{"compound": "Rb4SSe", "space_group": "P4/mmm", "system": "+1% biaxial strain in the (001) plane", "method": "GAM", "mean in-plane stress (negative in compression) [GPa]": 0.294}